DFT results

crystal; space group; system; method; remark; result
HfO2/SiO2 on Si0.5Ge0.5(001) strained to Si; -; "Ge atom (bonded to 4 Si at 2.39 to 2.41 Å; 1.7 Å into the Si0.5Ge0.5 from the Si0.5Ge0.5/SiO2 interface at the channel's upper face) in a stack"; PBEsol ΔSCF on HSE06 geometries; "atoms' shifts narrowly missed their lab check; one small model of the interface; the alloy is an ordered stand-in"; "core-level Ge 2p binding-energy shift (relative to the mean line inside the Si0.5Ge0.5) 0.02 eV; initial-state part of the Ge 2p shift (relative to the mean line inside the Si0.5Ge0.5) -0.07 eV; final-state (screening) part of the Ge 2p shift (relative to the mean line inside the Si0.5Ge0.5) 0.09 eV"
Ti-doped monoclinic HfO2 (P21/c) with 6.25% of cation sites substituted; -; zero stress, one Hf30Ti2O64 special quasirandom structure (SQS); r²SCAN+rVV10; -; "density 9.895 g/cm³; effective polar phonon frequency 340 cm-1"
self-trapped holes (a peroxide at charge +2) in amorphous InGaZnO4 (cooled at 270 K/ps); -; on atoms within a few Å of an O site at the top of the valence band, originally bonded to Zn at 1.95 Å, In at 2.10 Å, Ga at 2.12 Å, Ga at 2.13 Å; DD-PBE0; "a learned potential made the glass; not checked against measurements, and a related check on crystals missed; a single hole may be bound too weakly; one site in one model; includes a lasting rearrangement of the glass"; effective correlation energy U -0.27 eV
PtAl2; Fm-3m; interstitial C; r²SCAN + defect scattering theory; "not checked against measurements; a host atom left its site as it relaxed"; residual resistivity in the dilute limit 12.8 μΩ cm per at.%
polar orthorhombic (Pca21) HfO2; -; (111) film at +2% biaxial strain; LDA; not checked against measurements; "lattice constant a 5.229 Å; lattice constant b 5.018 Å; lattice constant c 5.029 Å"
homogeneous gas-phase conversion of TiI4 to Ti(N(CH3)2)I3 by ligand exchange with Al(N(CH3)2)3 releasing Al(N(CH3)2)2I; -; -; transition-state theory with Eckart tunneling on r²SCAN-D4//ωB97X-D3(BJ); "not checked against measurements; part of the path wasn't followed, so the barrier may be higher; overstated, as the saddle lies below the reactants"; "log10 of the rate constant in cm³ molecule⁻¹ s⁻¹ (100 °C, high-pressure limit) -14.4; log10 of the rate constant in cm³ molecule⁻¹ s⁻¹ (200 °C, high-pressure limit) -14.6; log10 of the rate constant in cm³ molecule⁻¹ s⁻¹ (300 °C, high-pressure limit) -14.8; log10 of the rate constant in cm³ molecule⁻¹ s⁻¹ (400 °C, high-pressure limit) -14.9"
Br-loss channel forming GeHBr2⁻ in DEA to gaseous GeHBr3; -; -; CCSD(T)//ωB97X-D3(BJ); not checked against measurements; thermochemical threshold energy at 0 K 0.14 eV
reactant complex of the gas-phase reaction HfCp2Cl2 + Si(NH2)4 → Hf(NHSi(NH2)3)CpCl2 + CpH; -; "singlet; second reactant: a molecular model of an amino group; surface modeled: silicon nitride"; PW6B95-D3(BJ)//ωB97X-D3(BJ); not checked against measurements; enthalpy at 298 K relative to the separated reactants -35.6 kJ/mol
a-Si3N4 with 4.3 NH2/nm² and 4.3 NH/nm²; -; "reaction MoF6 → MoF5* + F* at a full inhibitor layer of acetic acid (bound by AcOH + NH2* → C2H3O2* + NH3; 4.3 per nm²), surface cell area 1.16 nm², p = 10 Pa"; transition-state theory on r²SCAN+rVV10; "not checked against measurements; from a constrained structure, not a true saddle; its edge-sharing tetrahedra may be unusually reactive; one patch of a glass that a learned potential made; the product can fall back, so it assumes a further step that takes 1 s; the slab has a lower form; with estimated vibrations"; "log10 of the net rate per site in s⁻¹, ignoring competing reactions (250 °C) -3.2; log10 of the net rate per site in s⁻¹, ignoring competing reactions (400 °C) -5.5; log10 of the net rate per site in s⁻¹, ignoring competing reactions (550 °C) -7.0"
single Ru atom on freestanding monolayer h-BN with a single B vacancy whose 3 rim atoms are exchanged for O; -; as adsorbed; r²SCAN+rVV10; -; "Bader charge of Ru 0.23 e; Hirshfeld moment of Ru 1.92 μB; net spin moment 2 μB; shortest Ru-N distance 2.21 Å; shortest Ru-B distance 2.22 Å"
an extra La atom in amorphous Ta50Si20N30; -; relaxed from the largest voids, mean over sites; r²SCAN; a learned potential made the glass; "Bader charge of La (at the easiest hop's saddle) 1.30 e; Bader volume of La (at the easiest hop's saddle) 19.4 Å³; magnetic moment of La (at the easiest hop's saddle) 0.0 μB; distance from La to its nearest atom (at the easiest hop's saddle) 2.47 Å"
CF2CBr + F⁺ + 2e⁻ channel in the electron ionization of gas-phase C2F3Br; -; parent molecule: bromotrifluoroethylene; ωB97M-V//ωB97X-D3(BJ); -; thermochemical threshold energy at 0 K 22.50 eV
YAu; Cmcm; axes a < c < b; RPBE; -; "lattice constant a 3.797 Å; lattice constant b 11.092 Å; lattice constant c 4.723 Å"
zinc blende Ge0.5Si0.5; -; F atom occupying a Ge lattice site; DD-RSH-CAM; -; zero phonon line (electron capture at charge 0) 0.60 eV
zinc blende AlAs; -; interstitial Mg, in the q = +2 charge state; HSE06; -; on-site force constant of Mg (in any direction) 8.0 eV/Å²
P-doped silica glass (PSG, atomic P/Si = 1/8, Si32P4O74 supercell); -; one H2 molecule, at the bottleneck of one simulation cell, within a ring of 9 Si, 1 P and 10 O, centered 2.29 Å from the nearest atom of the unperturbed glass, shortest contact H···O 2.24 Å; PBE0-D3(BJ) on r²SCAN+rVV10 geometries; "not checked against measurements; the glass is a bond-switching model"; "barrier to permeation (highest point of the easiest path through the glass, relative to the free gas) 0.24 eV; barrier to diffusion (highest point of the easiest path through the glass, relative to the lowest site) 0.40 eV"
diamond cubic Si; Fd-3m; Al on Si's site next to Au on Si's site, net spin 1 μB at charge +1 and 2 μB at charge 0; DD-r²SCAN + one-dimensional multiphonon theory with HSE06 coupling; "the spin is unsure; from an extrapolated curve; such values missed their lab check badly, and real capture can be far faster"; direct multiphonon capture cross-section at 300 K (hole capture at charge 0) 1e-14 cm²
electron-impact ion-pair formation from gas-phase Sc(SiH3)3 yielding rearranged Sc(SiH3)2⁺ and the SiH3⁻ anion; -; -; B2GP-PLYP-D3(BJ)//ωB97X-D3(BJ); not checked against measurements; thermochemical threshold energy at 0 K 7.24 eV
otherwise H-covered 4H-SiC(0001) with bilayer steps; -; "reaction SiH2Cl* + H* → SiH2* + HCl(g) (elimination from an adsorbed fragment; the group's Cl leaves with the other site's H) at an atom of a step's edge and the lower terrace's nearest (C-SiH2Cl and Si-H), 2.62 nm² cell"; transition-state theory on RPBE//r²SCAN+rVV10; "not checked against measurements; the reference surface relaxed to a lower form"; "log10 of the rate constant of crossing the barrier in s⁻¹ (1100 °C) 5.5; log10 of the rate constant of crossing the barrier in s⁻¹ (1350 °C) 6.8; log10 of the rate constant of crossing the barrier in s⁻¹ (1600 °C) 7.7"
reaction Si2H5(NiPr2)(g) → SiH2(NiPr2)(g) + SiH3(g); -; parent molecule: (diisopropylamino)disilane; ωB97M-V//ωB97X-D3(BJ); not checked against measurements; bond dissociation energy at 0 K 3.18 eV
conversion of adsorbed CH2C(O)CHC and adsorbed oxygen into adsorbed CHC(O)CHC and adsorbed OH on Mo(110); -; -; r²SCAN+rVV10//rev-vdW-DF2; the same calculation in rev-vdW-DF2 missed its lab check; activation barrier from the separately adsorbed reactants 1.63 eV
periclase (MgO); -; interstitial H paired with interstitial H, minimum-energy configuration at every charge state; HSE06; "the pair may not be bound; not checked against measurements"; "lowest principal value of the elastic dipole (positive if it expands the crystal) (charge -2, Fermi level at the valence band top) 20.8 eV; middle principal value of the elastic dipole (positive if it expands the crystal) (charge -2, Fermi level at the valence band top) 26.5 eV; highest principal value of the elastic dipole (positive if it expands the crystal) (charge -2, Fermi level at the valence band top) 27.1 eV"
gas-phase dissociation GeMe2(iPr)⁺ → GeMe(iPr) + CH3⁺; -; -; ωB97M-V//ωB97X-D3(BJ); not checked against measurements; dissociation energy at 0 K 5.66 eV
amorphous Al2O3 with 7.2 OH per nm²; -; "bis(ethylcyclopentadienyl)ruthenium adsorbed on a full inhibitor layer of butylphosphonic acid (bound by BuPO3H2 + OH* → PC4H10O3* + H2O; 5.4 per nm²), 1.11 nm² cell"; r²SCAN+rVV10; "one patch of a glass that a learned potential made; the reference layer relaxed to a lower form; the slab has a lower form"; "shortest distance from the molecule's Ru to an inhibitor's H 3.03 Å; height of the precursor's Ru above the undisturbed layer's top heavy atom 0.6 Å; net Bader charge of the adsorbed molecule 0.02 e"
amorphous phase of In-Ga-Zn-O with 1:1:4 cation stoichiometry; -; "Ga atom (neighbours O at 1.79, 1.82 and 1.87 Å; H at 1.77 Å; nearest metal In at 3.18 Å; 1.77 Å from the defect) at an O vacancy holding two H (charge +2; as one H on metal and a hydroxyl; the missing O was bonded to 2 Ga and 1 Zn; nearest metals Ga at 1.8 Å, Zn at 1.9 Å, Ga at 2.0 Å, Ga at 3.2 Å and Ga at 3.4 Å)"; r²SCAN; "not checked against measurements; a learned potential made the glass; without the cell's charged background, about 0.2 eV higher per unit of positive charge; with the core hole its sign may differ"; "initial-state Ga 1s binding-energy shift (relative to its element's mean in the defect-free film) 0.60 eV; initial-state Ga 1s binding-energy shift (relative to the same atom without the defect) 0.87 eV"
bare tungsten(110); -; "reaction Hf(NEtMe)4 → Hf(NEtMe)3* + NEtMe* (Hf(NEtMe)4 = tetrakis(ethylmethylamido)hafnium) at a full inhibitor layer of butanal (bound by butanal → C4H7O* + ½ H2; 4.0 per nm²), less one molecule per cell,, surface cell area 1.48 nm², p = 10 Pa"; transition-state theory on optB88-vdW//r²SCAN+rVV10; "not checked against measurements; from a constrained structure, not a true saddle; the final products' energy is unknown; with estimated vibrations"; "log10 of the net rate per site in s⁻¹, ignoring competing reactions (150 °C) -36.6; log10 of the net rate per site in s⁻¹, ignoring competing reactions (250 °C) -31.0; log10 of the net rate per site in s⁻¹, ignoring competing reactions (350 °C) -27.1"
4L-WSe2 in the AbA-BcB-CbC-BcB configuration; -; sites labeled bottom to top, uppercase for anions and lowercase for cations; r²SCAN+rVV10; not checked against measurements; "valence band maximum relative to the vacuum above (at Γ) -5.089 eV; share of the valence band maximum on layer 1 from the bottom 8 %; share of the valence band maximum on layer 2 from the bottom 39 %; share of the valence band maximum on layer 3 from the bottom 42 %; share of the valence band maximum on layer 4 from the bottom 11 %; conduction band minimum relative to the vacuum above (at 0.53 of the way from Γ to K) -3.825 eV"
ZrSi2; Cmcm; Cl atom occupying a Si lattice site, Si 4c site with nearest-neighbor Si at 2.39 Å; PBEsol; not checked against measurements; "formation energy relative to that of Cl's most stable site (extreme Zr-rich limit, where a native defect costs no energy) 0.03 eV; formation energy relative to that of Cl's most stable site (extreme Si-rich limit, where a native defect costs no energy) 0.24 eV; formation energy relative to that of Cl's most stable site (chemical potentials midway between their two extremes) 0.03 eV"
metathesis reaction SiHCl3 + AlI3 → SiCl3I + AlHI2 in the gas phase; -; -; ωB97X-D3(BJ); -; "reaction entropy at 298 K and 1 bar 8.3 J/(mol K); zero-point contribution to the reaction enthalpy -5.1 kJ/mol"
Al(N(CH3)2)* → Al* + N(CH3)2* on Al/Co-terminated CoAl(110); -; -; optB88-vdW//rev-vdW-DF2; the same calculation in rev-vdW-DF2 missed its lab check; activation barrier from the adsorbed reactant 1.21 eV
intermediate in the aqueous cleavage of the Ge-O bond of GeH2(GeH3)-OH (a cluster model of germanium) by H2O2 (keeping its O-O bond); -; "3 further explicit waters, etchant at 1 mol/L, associative path; at this point: adduct"; B3LYP-D4/C-PCM; -; Ge-O distance (bond to the leaving group) 1.998 Å
the gas-phase reaction TeMe(tBu) → TeMe + tBu; -; -; ωB97M-V//PBE0-D3(BJ); spin-orbit coupling is treated only roughly; "bond dissociation enthalpy at 298 K 191.7 kJ/mol; Gibbs energy of reaction at 298 K and 1 bar 137 kJ/mol; Gibbs energy of reaction at 500 K and 1 bar 100 kJ/mol; Gibbs energy of reaction at 700 K and 1 bar 64 kJ/mol"